Compound & Space group & System & Functional & Remark & Result \\
\hline
the gas-phase ion-pair formation e⁻ + (CF3)2CHOH → (CF3)2COH⁺ + H⁻ + e⁻ & - & parent molecule: hexafluoroisopropanol & CCSD(T)//ωB97X-D3(BJ) & not checked against measurements & thermodynamic threshold (T = 0 K) 12.12 eV \\
aqueous conversion of [Cu(NH3)(H2O)4]²⁺ (square pyramidal, doublet) to [Cu(NH3)(H2O)5]²⁺ (octahedral, doublet) & - & equation balanced using liquid H2O & ωB97M-V/SMD//B3LYP-D4 with no outer waters & not checked against measurements & standard Gibbs energy change (ΔG°, 25 °C) -3.8 kJ mol⁻¹ \\
the aqueous cleavage of the Al-O bond of Al(OH)2(H2O)-OAl(OH)2(H2O) (a cluster model of Al2O3) by NH3 & - & 3 further explicit waters, etchant at 1 mol/L, a path on which the metal first binds the new group & r2SCAN-D4/SMD//B3LYP-D4 & this method missed its lab check; the change with temperature is unreliable; the metal has fewer neighbors than in many solids, so may react far more easily than its film; the metal may hold too few waters; ωB97M-V's barriers on metals are below measured ones; forms with a further bridge, which can be much lower, were left out & decadic logarithm of the Eyring–Polanyi rate per bond in s⁻¹ at 80 °C with etchant at 1 mol dm⁻³ 5.3 \\
Si in fcc Rh at the Σ = 11 symmetric tilt boundary, GB plane (113), rotation axis [1$\bar{1}$0] & - & Rh-site substitution at the site of greatest compression, GB area per solute 0.84 nm² & r2SCAN & this method missed its lab check & energy of the segregated solute minus that of the solute on a substitutional site in bulk Rh -0.01 eV \\
H-transfer step from adsorbed CH$_3$C(C)C(CH)(CH$_3$)O to the Ru(0001) surface, CH$_3$C(C)C(CH)(CH$_3$)O* → CH$_3$C(C)C(C)(CH$_3$)O* + H* & - & - & rev-vdW-DF2 & not checked against measurements & reaction energy at infinite separation of the adsorbed species -0.40 eV \\
platinum & - & substitutional tin & PBEsol & this method missed its lab check & relaxation volume ΔV$_{rel}$ 3.9 Å3; formation energy sensitivity to equibiaxial tensile strain in the (111) plane, ∂E$_{form}$/∂ε -55 meV/%; dE_f/dε (uniaxial stress ∥ [100], tensile ε > 0) -12 meV/% \\
gas-phase reaction BH2N(CH3)2 → BH2NCH3 + CH3 & - & - & optB88-vdW//PBE0-D3(BJ) & not checked against measurements & reaction enthalpy at 298 K 345.7 kJ mol⁻¹ \\
hydrogen interstitial (H_i) in a-InGaZnO$_4$ quenched at a rate of 3 K/ps & - & q = -1, H–Zn = 1.65 Å, H–In = 1.95 Å, nearest O at 2.47 Å from H & r2SCAN & a learned potential made the glass; this method's wavenumbers just missed their lab check & largest harmonic wavenumber of the hydrogen vibrations 1570 cm-1; Bader charge of H -0.45 e \\
SiMe3(OH) adsorbed on bare TiN(100) & - & molecularly adsorbed at 0.86 per nm² & r2SCAN+rVV10 & this method missed its lab check & adsorption energy E$_{ads}$ (negative = exothermic) -1.06 eV \\
β-silicon nitride & - & selenium dopant on a nitrogen site, 3-fold Si-coordinated N site, mean distance 1.74 Å, total magnetic moment 0 μB for q = +1 and 1 μB for q = 0, metastable configuration for q = 0 & HISS & one charge is never the lowest (negative U); such barriers missed their lab check, and real ones can be far lower & hole capture barrier E$_b$ (classical, CCD, initial charge state q = 0) 1.85 eV \\
gaseous Zr(SiH3)(OMe)3 & - & name: trimethoxo(silyl)zirconium & ωB97M-V without VV10//ωB97X-D3(BJ) & - & molecular dipole moment 4.23 D \\
Si vacancy near the interface of HfO2/SiO2 on Si0.75Ge0.25(001) strained to Si & - & depth 3.1 Å in Si$_{0.75}$Ge$_{0.25}$ from interface 1, upper Si$_{0.75}$Ge$_{0.25}$(001)/SiO$_2$ interface & r2SCAN & one site in one model; shallow levels aren't counted; the defect moves or rebonds away from this site & stable charge state q for E$_F$ anywhere in the Si$_{0.75}$Ge$_{0.25}$ band gap -4 e \\
gaseous ReO3(OMe) & - & name: methoxotrioxorhenium & PBE0-D3(BJ)//ωB97X-D3(BJ) & not checked against measurements & vertical IE 11.53 eV; ionization energy (adiabatic) 11.08 eV; vertical electron affinity 0.82 eV; adiabatic electron affinity 1.41 eV; vertical photodetachment energy of the anion 2.22 eV \\
film of Al$_2$O$_3$ on SiO$_2$-covered Si(001) & - & Si atom (bonded to 2 O at 1.62 to 1.64 Å and 2 Si at 2.34 to 2.39 Å; 0.5 Å into the Si from the Si/SiO2 interface at the channel's upper face) in a stack & r2SCAN ΔSCF on HSE06 geometries & atoms' shifts narrowly missed their lab check; one small model of the interface; the frozen core made Si's shifts 12% too large in test molecules & E$_B$ − ⟨E$_B$⟩ for Si 2p (average taken inside the Si layer) 1.81 eV \\
(Y, Al) co-substituted perovskite CaTiO$_3$ (1 Y on Ca sites and 1 Al on Ti sites per 8 formula units) & - & P1, one SQS, σ$_{ij}$ = 0, pseudocubic frame with a ≤ b ≤ c & LDA & not checked against measurements; the cell is polar, so this may be a frozen ferroelectric's response; includes local shifts around the defects & formal-charge ionic polarization 4.6 μC/cm² \\
tetragonal barium titanate & P4mm, tetragonal & molybdenum dopant on a barium site, optimal growth conditions for doping, Mo at 0 eV and Ba at -3.59 eV on a chemical-potential scale where the pure elements are 0 & r2SCAN with HSE06 band edges & the perfect host is probably unstable at 0 K; not checked against measurements & E$_{form}$ at the VBM (q = +4) -7.02 eV; E$_{form}$ at the VBM (q = +3) -5.12 eV; E$_{form}$ at the VBM (q = +2) -3.12 eV; defect formation energy at mid-gap -0.41 eV \\